First-principles data

AlGaSSe2 (Cc, No. 9) / GGA-PBEsol (remark: doubtful: it relaxed to a cell whose proportions differ from the given one's by over 8%) / bulk modulus B0 32 GPa
Hf4TiSSe9 (Cm), sheet, 1 layer / rVV10 (remark: doubtful: differences from other cells or methods may come from unequal k-meshes, smearings or other settings) / cleaving energy 0.4 J/m^2
Sc3RhNi2Ge3 (Amm2) / r²SCAN / atomic volume 16 A^3/atom
V3Ru2 (P4/mmm) / GGA-PBEsol / mean density of states in a window of roughly ±0.2 eV centred on EF 1.119 states/eV per atom / VRH shear modulus G 93.19 GPa / Hill-averaged Young's modulus 249.9 GPa / single-crystal elastic constant C11 390.8 GPa / single-crystal elastic constant C12 198.0 GPa / single-crystal elastic constant C13 193.1 GPa
K3OBr (P4/mbm), (100) surface, 10.9 Å film / mBEEF (remark: doubtful: it includes the strain energy of another functional's geometry) / specific surface energy 0.3 J/m^2
Y2IrPdC (P4/mmm), Lu substituting for Y, 1 in 12 / MACE-MPA-0 (machine-learned potential) / substitution energy E_sub -0.1 eV
HfTiMoCo (110) (F-43m, No. 216), 8.8 Å thick / MS-B86bl / workfunction 4.2 eV
Sn3SiO8 (P2/m, No. 10) / GGA-PBEsol / highest zone-center phonon frequency of the computed cell 834.5 cm^-1
Zr2SeTe3 (Pm, No. 6), two-dimensional (2D) nanosheet, 2-layer-thick film / HSE06+D3(BJ) / computed energy gap 0.0 eV
V3AsN (Cmcm, No. 63), C_N, 1-in-6 replacement / LDA (remark: doubtful: it includes the strain energy of another functional's geometry) / substitution energy E_sub 2.0 eV
Hf2PtPb (P4/mmm, No. 123) / rSCAN (remark: doubtful: it includes the strain energy of another functional's geometry) / Hf3Pb–Pt3Pb mixing energy (Pm-3m endmembers as reference) -328.5 meV per atom
AgCuIn2Te4 (I-42m, No. 121) / HSE / computed Eg^dir 0.703 eV
Ti2Ag (I4/mmm, No. 139) / SG4 / mean density of states in a window of roughly ±0.4 eV centred on EF 0.819 states/eV per atom
IrCo2Ga (F-43m), (110) surface, 8.2 Å film / r2SCAN+rVV10 / mean density of states in a window of roughly ±0.2 eV centred on EF 0.555 states/eV per atom / spin polarisation in the vicinity of the Fermi level -35.44 % / largest single-site spin moment (m_max) 2.279 μB
LuBiO4 (C2/c), neutral He interstitial, 24-atom cell, from the pure elements / revTPSS (remark: doubtful: it includes the strain energy of another functional's geometry) / formation energy 0.8 eV
ZrPd5As (P4/mmm, No. 123), neutral As_Pd (12-fold site), 28 atoms per supercell / r2SCAN+rVV10 / mean density of states in a window of roughly ±0.4 eV centred on EF 0.425 states/eV per atom